DFT results

formula, space group, theory, result
ordered Sn0.25Ge0.5Si0.25, I-42d, phonons at Γ and the response to a field (r2SCAN), static dielectric constant used in AMSET 16.5; effective polar optical phonon energy ħω_po 18 meV
K8Ba4Y4Se11SI3Br, P21/m, r2SCAN meta-GGA, E_f -2.01 eV atom⁻¹
BiHfTaMoS6, P63/m, DFT (PBEsol), density ρ 7.03 g/cc; E_compound − E_competing phases 70 meV/atom
SnGe2O6, P-31m, evGW0 from r2SCAN, smallest direct gap from eigenvalue self-consistent GW0 4.30 eV